DFT results

theta-Al2O3, V_O–V_O pair, charge +1, spin 1/2, on the O site with 3 Al at a mean 1.83 Å and the O site with 3 Al at a mean 1.79 Å, about C1 symmetry, nucleus: O with 4 Al at 1.84 to 1.99 Å, 4.19 Å from the atom with the most spin | PBEsol on HSE06 geometries (remark: this charge is never the stable one) | isotropic hyperfine parameter a for ¹⁷O -29.3 MHz | ¹⁷O dipolar hyperfine coupling T (A∥ = a_iso + 2T) -3.45 MHz | quadrupolar coupling constant χ of oxygen-17 -1.68 MHz | net unpaired spin inside the atomic Voronoi polyhedron 0.030 electrons